DFT results

| Formula | Symmetry | System | Functional | ΔH_f [eV/atom] |
|---|---|---|---|---|
| WNF | P4/nmm, tetragonal | - | r²SCAN | -1.3 |
| RbBC8 | Pm | - | r2SCAN+rVV10 | -0.1 |
| Pt3Ga5 | P63mc | no spin | r²SCAN | -0.5 |
| SrLa₂ZnO₅ | Ccce, orthorhombic | - | r²SCAN | -3.0 |
| LaHf₄Mo₂ | Pm, monoclinic | - | r²SCAN | 0.0 |
| W2N3 | P63/mmc | - | r²SCAN | -0.2 |
| LiPN2 | I-42d | - | r2SCAN+rVV10 | -1.0 |
| SrIn₃ | P6₃/mmc, hexagonal | spin-paired calculation | r²SCAN | -0.4 |